Calculated properties

Compound	Symmetry	Method	Result
Cu2ICl	I-42d	r2SCAN	NN Cu–Cl separation 2.35 Å; NN Cu–I separation 2.59 Å
Pt₂Ag₆Au	C2/m	r2SCAN	reflectivity at 450 nm 53 %; reflectivity at 550 nm 58 %; reflectivity at 633 nm 64 %; reflectivity at 650 nm 65 %
WMo3Te2Se2S4	P3m1	r²SCAN+rVV10	real part of the relative permittivity at 633 nm 17; ε″(633 nm) 8.5
Ba3Ag2PuO9	P-3m1	r2SCAN	Pu-site μ_spin magnitude (incl. SOC) 1.15 μ_B
Mn₄SnO₈	C2/m	HSE06	calculated E_g (direct) 3.04 eV; calculated energy gap including spin-orbit interaction 3.04 eV
RhTaO₄	Cmmm	r2SCAN	incompressibility 254 GPa
AgCuFeO₄	C2/m	r²SCAN+U	C44 14.4 GPa; C55 32.9 GPa; C66 27.7 GPa; C15 -0.8 GPa; C25 11.3 GPa; C35 -9.7 GPa
C18H30Br2N6O8	P-1	r²SCAN+rVV10	EFG tensor eigenvalue V_zz for Br -4.31 ×10²¹ V/m²; asymmetry parameter of the electric field gradient at Br 0.59; magnitude of the Br quadrupole coupling constant 32.2 MHz; highest nuclear quadrupole resonance frequency of bromine 17.0 MHz
ordered Ba₁.₅Sr₀.₅Cu	C2/m	r²SCAN+rVV10	μ_0M 0.012 T; spin polarization at E_F 2 %
ordered Sn₀.₅Ge₀.₅PO₄	C2/m	r2SCAN	EFG tensor eigenvalue V_zz for P -2.99 ×10²¹ V/m²; asymmetry parameter of the electric field gradient at P 0.02
Th2TiN4	Cmce	r²SCAN shifted to the HSE06 gap	calculated absorption onset relative to the band gap 0.02 eV; lowest photon energy with direct absorption coefficient α_dir ≥ 10 μm⁻¹ 2.41 eV; α at 589 nm (direct transitions only) 4.3 per μm; ideal PCE at 0.5 μm absorber thickness (direct transitions only) 32.6 %
LaMnCoGe₂	I-4m2	r2SCAN	average Bader volume per La atom 21.6 Å^3; average Bader volume per Mn atom 13.5 Å^3; average Bader volume per Co atom 15.1 Å^3; average Bader volume per Ge atom 21.0 Å^3